Computed values

With LDA, we obtain for a 2D slab of Al6S2Se3Te (remark: doubtful) an E_vac − E_CBM of 4.2 eV.
With GGA-PBE, we obtain for the rhombohedral ordered Ba0.5Sr0.5F2 (11-20) surface (R-3m) (d_slab = 4.3 Å) an E_vac − E_CBM of 1.2 eV.
Calculations on the monoclinic Ge3SSeTe (010) surface (Cm) (d_slab = 6.0 Å) with GGA-PBEsol yield an E_vac − E_CBM of 4.4 eV.
With r²SCAN, we obtain for a 2D slab of orthorhombic AlClO (Pmmn) (2 layers thick) an E_vac − E_CBM of 1.3 eV.